Computed values

Compound; Space group; Case; Method; Remark; Result
La2Pd3AgP4; P-4m2; -; vdW-DF-cx; -; density of electronic states g(E) within roughly 0.4 eV on either side of the Fermi level 0.348 states/eV per atom
MoIrCo2; P4/mmm; neutral missing cobalt atom (v_Co), 32-atom simulation cell; r2SCAN; doubtful; "density of electronic states g(E) within roughly 0.4 eV on either side of the Fermi level 0.803 states/eV per atom; spin polarization ratio near the Fermi energy -0.13 %; total magnetization of the cell 8.421 Bohr magnetons; maximum local spin moment 1.333 Bohr magnetons"